[r²SCAN50] rhombohedral ordered Mg0.5Zn0.5Bi2Se4 (space group R3m, no. 160): computed band gap = 3.00 eV
[DFT-PBEsol] tetragonal V7Mn intermetallic (space group I4/mmm, no. 139): volume = 12.5 Å³/atom